When the nearest metal to an H on metal at interstitial H (charge -1) in In-Zn-O in the amorphous phase (In:Zn at. ratio 2:1) is calculated with LAK ΔSCF on r2SCAN geometries (remark: not checked against measurements; a learned potential made the glass; most sites probably have a lower form), the site-to-site variation (1σ) in the Zn 2p core-level shift across the 4 sites where the atom in question is Zn is 0.23 eV.
When the gas-phase reaction Ti(N(CH3)2)4 → Ti(N(CH3)2)3 + N(CH3)2 is calculated with a collision-limit estimate on ωB97M-V//PBE0-D3(BJ) with Lindemann falloff (remark: not checked against measurements; unsure, as CCSD(T) disagrees), the log10 of the upper-bound rate coefficient in s⁻¹ (300 °C, 100 Pa N$_2$ buffer gas) is -9.1.
When an H atom (neighbours Ga at 1.56 Å (which has 3 O), Zn at 1.98 Å (4 O), Zn at 2.03 Å (4 O); nearest O at 2.36 and 2.45 Å) at an O vacancy holding one H (charge 0; as H on metal; the missing O was bonded to 2 Ga and 2 Zn; nearest metals Zn at 1.8 Å, Ga at 1.9 Å, Zn at 2.2 Å, Ga at 2.3 Å and Ga at 3.2 Å) in Ga-Zn-O in the amorphous phase (Ga:Zn at. ratio 5:1) is calculated with LAK on r2SCAN geometries (remark: not checked against measurements; a learned potential made the glass; this form is never the stable one in HSE06), the isotropic part of the ¹H hyperfine tensor is 9.9 MHz, the weakest principal hyperfine coupling to the hydrogen-1 nucleus is 8.7 MHz, the principal ¹H hyperfine coupling constant of intermediate magnitude is 9.3 MHz and the ¹H hyperfine interaction along the principal axis of strongest coupling is 11.9 MHz.
We ran LAK on r2SCAN geometries on an O atom (bonded to 3 In; 3.98 Å from the defect) at interstitial H (charge +1; as a hydroxyl; nearest metals In at 2.6 Å, In at 2.6 Å, In at 2.7 Å, In at 3.2 Å and In at 3.5 Å) in amorphous InGaZnO_x (In/Ga/Zn molar ratio 4/1/1) (remark: such values missed their lab check; a learned potential made the glass; the structure isn't a minimum in HSE06) and found that its ¹⁷O quadrupolar coupling constant C_Q is 4.42 MHz.
When an isolated neutral C–Au atom pair (energy: CM frame, scattering: classical, potential: repulsive part, state: lowest found) is calculated with scalar-relativistic r2SCAN (remark: not checked against measurements), the diffusion cross-section Q⁽¹⁾ at E = 100 eV is 2.69 Å², the diffusion cross-section Q⁽¹⁾ at E = 300 eV is 1.65 Å², the diffusion cross-section Q⁽¹⁾ at E = 1000 eV is 0.840 Å² and the diffusion cross-section Q⁽¹⁾ at E = 3000 eV is 0.391 Å².
When an O atom (bonded to 3 In and 1 Ga; 2.44 Å from the defect) at interstitial H (charge +1; as a hydroxyl; nearest metals In at 2.5 Å, In at 2.6 Å, Ga at 2.6 Å, In at 2.6 Å and In at 2.7 Å) in amorphous In-Ga oxide (In:Ga = 2:1) is calculated with r²SCAN (remark: such values missed their lab check; a learned potential made the glass), the ¹⁷O quadrupolar coupling constant C_Q is 1.65 MHz and the EFG asymmetry parameter η is 0.84.
When the dissociation of gaseous AlCl3(AsH3) into AlCl3 and AsH3 is calculated with PBE0-D3(BJ)//ωB97X-D3(BJ) (remark: not checked against measurements), the bond cleavage energy at 0 K is 0.71 eV.
We ran transition-state theory on ωB97M-V//r2SCAN+rVV10 on the reaction [C2H3O2]* + MoOF4 → F* + [C2H3O2]MoOF3 at a full inhibitor layer of acetic acid (bound by AcOH + OH* → C2H3O2* + H2O; 3.4 per nm²) on amorphous SiO2 with 4.1 OH per nm² (1.45 nm² cell, gas at 10 Pa) (remark: not checked against measurements; from a constrained structure, not a true saddle; one patch of a glass that a learned potential made; the slab has a lower form; with estimated vibrations) and found that its Arrhenius parameter E$_a$ for the rate constant from the adsorbed state at 400 °C is 0.74 eV, its log k (base 10, k in s⁻¹) for the surface reaction from the adsorbed state at 400 °C is 7.7, its log10 of the backward rate constant (s⁻¹) at 400 °C is 7.6 and its log10 of the reactive uptake coefficient at 400 °C is -2.0.
We ran r2SCAN-D4/SMD//B3LYP-D4 with 12 explicit outer waters on the aqueous equilibrium [Y(H2O)8]³⁺ + HPO4²⁻ ⇌ [Y(HPO4)(H2O)7]⁺ + H2O (ligand, in any protonation state: phosphate) (remark: the same calculation in ωB97M-V/SMD missed its lab check; the method's mean absolute error on like measurements is 1.9 log units) and found that its log10 of the association constant at 25 °C is 8.6.
When the gas-phase reaction Si(CH2Ph)(OMe)3 → Si(OMe)3 + CH2Ph is calculated with a collision-limit estimate on ωB97M-V//PBE0-D3(BJ) (remark: not checked against measurements), the log10 of the upper-bound first-order rate constant (s⁻¹) in the high-pressure limit at 200 °C is -20.2, the log10 of the upper-bound first-order rate constant (s⁻¹) in the high-pressure limit at 300 °C is -13.1 and the log10 of the upper-bound first-order rate constant (s⁻¹) in the high-pressure limit at 400 °C is -8.1.
When subsurface interstitial N under the Si-terminated tetragonal MoSi2(112) surface (the most weakly bound atom of an adsorbed layer of 4.8 N atoms/nm² (4 per cell), with the others left on the surface, most stable site 2.15 to 4.3 Å deep) is calculated with rev-vdW-DF2, the Δz of N from the topmost clean-surface atoms (positive outward) is -3.42 Å, the N–Si nearest-neighbour distance is 1.77 Å, the N–Mo nearest-neighbour distance is 1.98 Å, the shortest distance from this nitrogen atom to another nitrogen atom of the layer is 4.72 Å and the QTAIM charge of N is -1.96 e.
When Tl_Si at the (111) CTB in Si (Fd$\bar{3}$m) (in the q = -1 charge state) is calculated with r2SCAN (VASP), the Bader charge of Tl at the site nearest the fault plane is -0.3 e, the d$_{min}$(Tl–Si) at the site closest to the fault plane is 2.529 Å, the off-center displacement of Tl at the site closest to the fault plane is 0.01 Å, the QTAIM charge of Tl at a site remote from the fault is -0.3 e, the distance from Tl to its nearest Si neighbor in the bulk-like region far from the fault is 2.525 Å and the off-site shift Δr(Tl) at a site remote from the fault is 0.00 Å.